## 3C-silicon carbide, substitutional Cd on the C site (Cd_C), charge +4, defect conc. 1E20 cm-3, w/o free-carrier scattering
HSE06 (partly with r2SCAN force constants) + T-matrix and Boltzmann transport results
remark: the same calculation in r2SCAN missed its lab check on dopants that give free carriers; from a small supercell, whose images affect the defect strongly; rough, as an atom is too loosely held to be harmonic
average phonon-defect scattering rate at 2 THz due to the mass difference only: 1.1 ns⁻¹
average phonon-defect scattering rate at 3 THz due to the mass difference only: 8.6 ns⁻¹
average phonon-defect scattering rate at 4 THz due to the mass difference only: 61 ns⁻¹
average phonon-defect scattering rate at 6 THz due to the mass difference only: 330 ns⁻¹
average phonon-defect scattering rate at 8 THz due to the mass difference only: 86 ns⁻¹
average phonon-defect scattering rate at 12 THz due to the mass difference only: 71 ns⁻¹

## B4 zinc oxide, substitutional Ca on the Zn site (Ca_Zn), N_defect = 1E+20 cm-3, zero defect charge
HSE06 (partly with r2SCAN force constants) + T-matrix and Boltzmann transport results
remark: the same calculation in r2SCAN missed its lab check; the longest shear waves are probably too slow
average phonon-defect scattering rate at 0.5 THz due to the mass difference only: 0.0016 ns⁻¹
average phonon-defect scattering rate at 1 THz due to the mass difference only: 0.024 ns⁻¹